Computed values

At the HSE level, Ti2ZnN (space group No. 166) shows a density of states within about 0.2 eV of the Fermi level of 0.409 states/eV per atom and a mean Fermi velocity of 4.112 10⁵ m/s.
At the r²SCAN level, IrNiGe (space group No. 129) shows a density of states within about 0.2 eV of the Fermi level of 0.890 states/eV per atom, a Drude plasma energy (mean over directions) of 3.667 eV, a Drude plasma energy (in the basal plane) of 3.531 eV, a Drude plasma energy (along c) of 3.925 eV, a resistivity times mean free path, ρλ (mean over directions) of 10.54 10⁻¹⁶ Ω m² and a resistivity times mean free path, ρλ (in the basal plane) of 11.64 10⁻¹⁶ Ω m².